PBEsol predicts that tetragonal yttrium dicarbide (+1% uniaxial strain along [110]) has an average DOS within approximately ±0.2 eV of the Fermi level of 0.248 states/eV per atom, an average band velocity magnitude at EF of 9.481 10⁵ m/s, a strain energy of 0.532 meV atom⁻¹ and a uniaxial stress (+ tensile, − compressive) of 2.133 GPa.
PBEsol predicts that PdNi2 (#164) (-0.75% biaxial strain in the (0001) plane) has an average DOS within approximately ±0.2 eV of the Fermi level of 1.676 states/eV per atom, an average band velocity magnitude at EF of 2.573 10⁵ m/s, a spin polarisation near the Fermi level of -77.11 %, a maximum spin magnetic moment on a single atom of 0.732 μB, a mL (most magnetic element) of 0.062 μB and a strain energy of 1.855 meV atom⁻¹.
LDA gives ZrNbO4 (#166) an average DOS within approximately ±0.2 eV of the Fermi level of 1.033 states/eV per atom.
PBEsol predicts that Ti2Mn2Ir2GaAl (#115) (on the lattice of Ti2Mn2Co2GaAl) has an average DOS within approximately ±0.2 eV of the Fermi level of 0.773 states/eV per atom, a spin polarisation near the Fermi level of -79.83 %, a maximum spin magnetic moment on a single atom of 0.923 μB, a magnetocrystalline anisotropy energy (positive for an easy axis) of 0.002 meV atom⁻¹, a magnetocrystalline anisotropy energy density (positive for an easy axis) of 0.026 MJ/m³ and a mL (most magnetic element) of 0.077 μB.
PBEsol gives Hf3MoN3 (R3m) (at 3 GPa) an average DOS within approximately ±0.2 eV of the Fermi level of 0.747 states/eV per atom.
r2SCAN predicts that Mn8Al (#139) (remark: doubtful) has an average DOS within approximately ±0.2 eV of the Fermi level of 0.774 states/eV per atom, a spin polarisation near the Fermi level of 45.58 % and a maximum spin magnetic moment on a single atom of 2.633 μB.
r2SCAN+rVV10 predicts that NbRuCo (#194) has an average DOS within approximately ±0.2 eV of the Fermi level of 0.679 states/eV per atom.
PBEsol gives TiV2W (Immm) (-3% biaxial strain in the (100) plane, other dimensions held) an average DOS within approximately ±0.2 eV of the Fermi level of 1.335 states/eV per atom, an average band velocity magnitude at EF of 3.338 10⁵ m/s, a strain energy of 37.97 meV atom⁻¹ and a mean in-plane stress σ∥ (positive = tensile) of -14.98 GPa.
PBEsol predicts that MoAg (R-3m) has an average DOS within approximately ±0.2 eV of the Fermi level of 0.738 states/eV per atom, an average band velocity magnitude at EF of 5.979 10⁵ m/s and a total energy with respect to the Pmma structure of 12.89 meV atom⁻¹.
AM05 predicts that KNaNb2Se6 (Pmm2) has an average DOS within approximately ±0.2 eV of the Fermi level of 0.117 states/eV per atom.
r2SCAN-L predicts that SbB3N4 (#8) has an average DOS within approximately ±0.2 eV of the Fermi level of 0.174 states/eV per atom.
GAM predicts that PdIn (Pm-3m) (+3.6% biaxial strain in the (110) plane, other dimensions held) has an average DOS within approximately ±0.2 eV of the Fermi level of 0.383 states/eV per atom, an average band velocity magnitude at EF of 9.398 10⁵ m/s, a strain energy of 31.61 meV atom⁻¹ and a mean in-plane stress σ∥ (positive = tensile) of 7.217 GPa.